First-principles data

Task: estimate the PBEsol result for an atomically thin sheet of V2Pt3S3Se7 (remark: doubtful).
Answer: electron affinity 4.9 eV

Q: What does rVV10 give for an atomically thin sheet of SrH2S2 in P-3m1, No. 164 (4-layer slab)?
A: The electron affinity is 2.0 eV.

Q: What does HSE06 give for an atomically thin sheet of SnFBr in P2_1/m, No. 11 (2-layer slab)?
A: The electron affinity is 1.8 eV.

Task: estimate the optB88-vdW result for a (100)-oriented surface of Cd4HgSeTe4 in Imm2, No. 44 (9.1 Å slab).
Answer: electron affinity 4.2 eV

Q: What does PBEsol give for a (010)-oriented surface of In4HgSe3 in Pmn2_1, No. 31 (8.0 Å slab)?
A: The electron affinity is 3.7 eV.

Q: What does r2SCAN give for a (100)-oriented surface of Rb2NiCl5 in I4mm, No. 107 (17.6 Å slab)?
A: The electron affinity is 6.1 eV.

Task: estimate the HSE06 result for a sheet of Bi5SbSe3Te6 (remark: doubtful).
Answer: electron affinity 4.6 eV

Q: What does PBEsol give for a (010)-oriented surface of Mg2Zn2S3Te in Cm, No. 8 (8.0 Å slab)?
A: The electron affinity is 3.4 eV.

Q: What does r2SCAN give for a (100)-oriented surface of Al5P2AsSb2 in Imm2, No. 44 (4.1 Å slab)?
A: The electron affinity is 3.6 eV.

Q: What does HISS give for an atomically thin sheet of InAlS3?
A: The electron affinity is 4.3 eV.

Task: estimate the HSE06 result for the (001) surface of Tl2ReCl2Br4 in C2/m (17.7 Å film) (remark: not the ground state).
Answer: electron affinity 4.3 eV

Q: What does PBEsol give for a (100)-oriented surface of calcium fluorotitanate in C2/m, No. 12 (8.2 Å slab)?
A: The electron affinity is 4.7 eV.

Task: estimate the PBEsol result for a (100)-oriented surface of ordered ZnS0.2Te0.8 in Imm2, No. 44 (8.4 Å slab).
Answer: electron affinity 3.4 eV

Q: What does PBEsol give for the (10-10) surface of CsMgBr3 in P63/mmc (13.1 Å film)?
A: The electron affinity is 1.6 eV.

Q: What does HISS give for an atomically thin sheet of silicon monoselenide in Cmc2_1, No. 36 (1 ML)?
A: The electron affinity is 4.0 eV.

Q: What does PBEsol give for a (11-20)-oriented surface of KNaGe2As2 in P3m1, No. 156 (5.7 Å slab)?
A: The electron affinity is 2.6 eV.